First-principles data

Task: estimate the HSE06 on r2SCAN geometries result for an O atom (bonded to 2 In and 1 Ga at 1.86 to 2.14 Å) in underdense amorphous InGaZnO<sub>4</sub> of density 4.75 g/cm³ (defect-free, quenched sample 7) (remark: such values missed their lab check; a learned potential made the glass).
Answer: ¹⁷O QCC (C_Q) 4.83 MHz